r2SCAN gives interstitial H near the interface of SiO2 on 4H-SiC(1-100) (2.9 Å into the 4H-SiC from interface 1, bonded to 1 C + 1 Si at charge +1, bonded to 3 Si at charge -1) (remark: one site in one model; a metastable level in HSE06; its depth differs with its charge; the same calculation in HSE06 missed its lab check) a transition level above valence band of 4H-SiC (0/-1) of 1.05 eV.